Simulation summary

| Formula | Symmetry | Case | Functional | Remark | Result |
|---|---|---|---|---|---|
| β-V3S | - | dilute Sb dopant | r²SCAN | it replaces S | enthalpy of solution at saturation 1.82 eV; misfit volume ΔV 13.4 Å³ per solute atom |
| In2O5P | P-1, No. 2 | oxygen vacancy defect, site 2i at 0.26 0.99 0.04, in the growth that favours it most | r²SCAN with HSE06 band edges | further charges may be stable | charge-state +2 formation energy (E_F at the VB maximum) -2.67 eV; charge-state +1 formation energy (E_F at the VB maximum) -0.68 eV; charge-state 0 formation energy (E_F at the VB maximum) 1.07 eV |